Simulation summary

[DFT-HSE06] an adatom of B on free-standing monolayer 2H-WSe2 (remark: the same atoms are lower as another defect; such sites, shapes and spins missed their lab check): out-of-plane height of B above the monolayer's outer atomic plane in the 0 charge state = 0.06 angstrom, Bader partial charge on the B atom, cell charge 0 = 0.52 e, shortest B–Se interatomic distance at charge -1 = 1.99 angstrom, out-of-plane height of B above the monolayer's outer atomic plane in the -1 charge state = 0.05 angstrom, Bader partial charge on the B atom, cell charge -1 = 0.59 e